{"formula": "trigonal BeCd₅S₃Se₃", "sg": "#156", "xc": "MS1", "hole effective mass (harmonic mean over directions) [m_0]": 0.417}
{"formula": "Heusler LuNi2Sn", "sg": "Fm-3m", "case": "on the lattice of UNi2Sn", "xc": "N12", "total magnetic moment per atom [μB/atom]": 0.00}
{"formula": "wurtzite ZnSe", "case": "uniaxial [11̄00] strain of -2.25%, laterally clamped", "xc": "optB88-vdW", "calculated VBM–CBM gap [eV]": 1.10, "experimental value": "unstrained ZnSe (wurtzite, P63mc): band gap 2.8 eV"}
{"formula": "In2Hf2O7", "sg": "C2/m", "case": "on the lattice of Ga2Hf2O7", "xc": "evGW0@PBEsol", "calculated VBM–CBM gap [eV]": 3.16}
{"formula": "orthorhombic Bi₂U", "sg": "#62", "xc": "PBEsol", "longitudinal sound speed in the polycrystalline material [km/s]": 2.913, "transverse wave speed cT in a polycrystalline solid [km/s]": 1.544, "Debye temperature from elastic constants [K]": 167.6}
{"formula": "tetragonal Ag₂CaSi₂", "sg": "#139", "case": "-2.4% (100) biaxial strain", "xc": "PBEsol", "DOS within ~0.2 eV of EF [states/eV per atom]": 0.272, "E(ε) − E(0) [meV per atom]": 13.10, "mean in-plane stress (negative in compression) [GPa]": -4.877}
{"formula": "monoclinic C₅H₁₀N₂O₆", "sg": "#4", "xc": "HSE06+D3(BJ)", "calculated VBM–CBM gap [eV]": 6.61}
{"formula": "V2TiZr2N5", "sg": "R3m", "xc": "PBEsol", "DOS within ~0.2 eV of EF [states/eV per atom]": 0.500}
{"formula": "Hf4CO", "sg": "I41md", "xc": "r2SCAN", "DOS within ~0.4 eV of EF [states/eV per atom]": 0.385}
{"formula": "tetragonal CoLa₂O₄", "sg": "#139", "xc": "PBEsol", "total magnetic moment per atom [μB/atom]": 0.22}
{"formula": "hexagonal Ga₃CoSc₃Ge₂", "sg": "#189", "case": "uniaxial [11̄00] strain of +1.5%, laterally clamped", "xc": "r2SCAN+rVV10", "DOS within ~0.2 eV of EF [states/eV per atom]": 0.290, "E(ε) − E(0) [meV per atom]": 2.193, "uniaxial normal stress (compression negative) [GPa]": 2.776}
{"formula": "rhombohedral KNbO3", "sg": "R3m", "xc": "HSE06", "single-crystal elastic constant C33 [GPa]": 221.5, "single-crystal elastic constant C44 [GPa]": 28.66, "νH": 0.355, "longitudinal sound speed in the polycrystalline material [km/s]": 5.973, "transverse wave speed cT in a polycrystalline solid [km/s]": 2.830, "Debye temperature from elastic constants [K]": 403.5}
{"formula": "C6H9TlF3NO", "sg": "P21/c", "xc": "HSE06+D3(BJ)", "calculated VBM–CBM gap [eV]": 4.91}
{"formula": "tetragonal AlGa₄Co₅", "sg": "#123", "case": "+1.5% axial strain in the [110] direction", "xc": "r2SCAN", "remark": "doubtful: the average over energy may be far from the value at the Fermi level itself, and can even change the other way", "DOS within ~0.2 eV of EF [states/eV per atom]": 0.565}
{"formula": "Ni3AuSn3", "sg": "Cm", "xc": "PBEsol", "average volume per atom [A^3/atom]": 16.8}
{"formula": "trigonal Cd₂CaP₂", "sg": "#164", "case": "+1% (0001) biaxial strain", "xc": "LDA", "E(ε) − E(0) [meV per atom]": 1.938, "mean in-plane stress (negative in compression) [GPa]": 1.531}
{"formula": "orthorhombic CaN₆", "sg": "#70", "case": "(100)-plane biaxial strain: -3.6%, cell clamped out of plane", "xc": "HSE06", "calculated VBM–CBM gap [eV]": 4.69}
{"formula": "K3Tl3H4F2", "sg": "C2", "xc": "r2SCAN+D3(BJ)-ATM+SOC", "heat of formation [eV atom⁻¹]": -0.75}
{"formula": "Mn2Au4Pd3", "sg": "C2/m", "case": "on the lattice of Mn2Au4Cu3", "xc": "PBEsol", "DOS within ~0.2 eV of EF [states/eV per atom]": 0.435, "spin polarization near the Fermi level [%]": -37.69, "maximum site-projected spin moment [Bohr magnetons]": 3.836}
{"formula": "NiAs-type VS", "sg": "P63/mmc", "case": "at 5 GPa", "xc": "HSE06", "DOS within ~0.2 eV of EF [states/eV per atom]": 0.553, "average vF [10⁵ m/s]": 5.457}
{"formula": "trigonal In₂CuCo₃", "sg": "#156", "xc": "HSE06", "total magnetic moment per atom [μB/atom]": 0.98}
{"formula": "tetradymite-type Sb₂SeTe₂", "sg": "#166", "case": "[11̄00], [0001] shear strain component = +1.8%", "xc": "HSE06+D3", "mean nearest-neighbour (NN) spacing [Å]": 2.965, "shortest Se–neighbor distance in the first coordination shell [Å]": 2.991, "maximum first-shell bond length around selenium [Å]": 2.997}
{"formula": "rutile VO₂", "case": "[110], [001] shear strain component = +2.25%", "xc": "HSE06", "remark": "doubtful: the cells may be in different spin or electronic states, so their differences needn't come from the stated change", "calculated VBM–CBM gap [eV]": 0.62, "experimental value": "unstrained VO2 (monoclinic M): band gap 0.7 eV (approximate, insulating low-temperature phase)"}
{"formula": "CN6O", "sg": "Pnma", "case": "+2.25% biaxial strain in the (001) plane", "xc": "LDA", "remark": "doubtful", "hole effective mass (harmonic mean over directions) [m_0]": 3.229}